{"formula": "Ti2Ni", "sg": "Fd-3m, No. 227", "case": "ε = +2.4% along [001], all other strain components zero", "xc": "PBEsol", "density of electronic states g(E) within roughly 0.4 eV on either side of the Fermi level [states/eV per atom]": 1.485, "ΔE vs. the undeformed cell [meV per atom]": 5.189, "axial stress under uniaxial loading (tensile positive) [GPa]": 4.808}